Computed values

With HSE06 on r2SCAN geometries, we obtain for a Ga atom (bonded to 4 O at 1.80 to 1.88 Å) (the 2nd highest in coupling of 3 such) in amorphous InGaZnO<sub>4</sub> (quenched structure 3, no defects) (remark: such values missed their lab check; a learned potential made the glass) a quadrupole coupling C_Q of ⁷¹Ga of 17.3 MHz.